First-principles data

| Compound | Symmetry | Functional | Remark | Heat of formation [eV/atom] |
|---|---|---|---|---|
| As₃SbSe₃Te₃ | Cm | DFT-PBE | doubtful: it includes the strain energy of another functional's geometry | -0.05 |